Crystal & Space group & System & Method & Result \\
\hline
Ta3N5 & Cmcm & interstitial Pd & r²SCAN & d$_{min}$(Pd–N), q = +2 2.10 Å; d$_{min}$(Pd–N), q = 0 2.12 Å \\
Al$_{3}$YN$_{4}$ & Cm & Pd replacing Y, ordered phase of the alloy & r²SCAN & d$_{min}$(Pd–N), q = -2 2.07 Å; displacement of Pd from the lattice site in charge state -2 0.54 Å; d$_{min}$(Pd–N), q = -3 2.10 Å; displacement of Pd from the lattice site in charge state -3 0.67 Å \\
Al$_{7}$GaN$_{8}$ & Cm & Pd replacing Ga, ordered phase of the alloy & HSE06 & d$_{min}$(Pd–N), q = +2 1.95 Å; displacement of Pd from the lattice site in charge state +2 0.11 Å; d$_{min}$(Pd–N), q = +1 1.99 Å; displacement of Pd from the lattice site in charge state +1 0.08 Å; d$_{min}$(Pd–N), q = 0 2.07 Å; displacement of Pd from the lattice site in charge state 0 0.00 Å \\
Al$_{7}$ScN$_{8}$ & Cm & Pd replacing Al, alloy with ordered site occupancy, 2a crystallographic site with 4 adjacent nitrogen atoms, 1.91 Å away on average & DD-RSH-CAM & d$_{min}$(Pd–N), q = -1 2.13 Å; displacement of Pd from the lattice site in charge state -1 0.11 Å; d$_{min}$(Pd–N), q = -2 2.19 Å; displacement of Pd from the lattice site in charge state -2 0.19 Å; d$_{min}$(Pd–N), q = -3 2.21 Å; displacement of Pd from the lattice site in charge state -3 0.44 Å \\